Simulation summary

Calculations on YTh$_3$Cr$_8$Al$_6$C$_6$ (Cm) with r2SCAN yield a bulk modulus of 122 GPa.